Simulation summary

Crystal	Space group	Case	Method	Distance from the Y atom to its nearest neighbour, O (charge +1) [Å]	Displacement of the Y atom from the lattice site (charge +1) [Å]	Distance from the Y atom to its nearest neighbour, O (charge 0) [Å]	Displacement of the Y atom from the lattice site (charge 0) [Å]
ordered Hf₀.₅Zr₀.₅O₂	P2₁, #4	Y-for-Zr substitution (Y(Zr)), an ordered alloy	DFT (r2SCAN)	2.15	0.12	2.16	0.04